Simulation summary

When Vac_Zr in ordered Hf0.5Zr0.5O2 (Pc) (polar orthorhombic phase, Hf and Zr in alternate (001) planes, charge -3, spin 1/2, about C1 symmetry, nucleus: Zr with 7 O at 2.01 to 2.28 Å, 2.13 Å from the atom with the most spin) is calculated with r2SCAN on HSE06 geometries (remark: this charge is never the stable one; the isotropic part is numerically unsure by about 3 MHz; the isotropic part lacks core polarization; in a test radical the isotropic part was over 25% off the all-electron value), the isotropic ⁹¹Zr hyperfine coupling a is 9.88 MHz.
We ran PBEsol (partly with r2SCAN force constants) + T-matrix and Boltzmann transport on Bi_C in 4H-carborundum (4H structure, h site of the C sublattice, defect charge +1, 1 × 10^20 defects per cm³, scattering by free carriers omitted, mean over directions) (remark: the same calculation in r2SCAN missed its lab check on dopants that give free carriers; the defect's scattering is probably a little low; from a small supercell, whose images affect the defect strongly) and found that its lattice thermal conductivity at 200 K is 149 W/(m K), its lattice thermal conductivity at 400 K is 96.9 W/(m K) and its lattice thermal conductivity at 600 K is 73.7 W/(m K).
We ran rev-vdW-DF2 on OH adsorbed on W(110) (remark: this method missed its lab check) and found that its formation energy (against H2O(g) and H2(g)) is -1.31 eV.
We ran ωB97M-V/C-PCM//B3LYP-D4 on Si-N bond breaking by HF (aqueous, SiO_xN_y cluster model Si(OSiH3)(NH2)2-NHSiH3) (associative pathway, 3 additional explicit waters, etchant concentration 1 mol/L) (remark: this method missed its lab check) and found that its Gibbs energy of the fourth transition state relative to the separated reactants (H transfer, 25 °C) is -5.8 kJ/mol, its Gibbs energy of the fourth intermediate relative to the separated reactants (adduct, 25 °C) is -14.9 kJ/mol, its Gibbs energy of the fifth transition state relative to the separated reactants (Si-N breaks, 25 °C) is -12.4 kJ/mol and its Gibbs energy of the product complex relative to the separated reactants (25 °C) is -89.6 kJ/mol.